DFT (PBEsol) run on Bi transport along the Σ11 (113)/[11̄0] symmetric tilt grain boundary in face-centred cubic Ir (remark: the same calculation in r2SCAN missed its lab check) finished: relative energy of substitutional Bi, referenced to the most stable Bi state there = 0.08 eV, energy of substitutional Bi paired with an Ir-site vacancy, relative to the lowest-energy Bi state there = 0.00 eV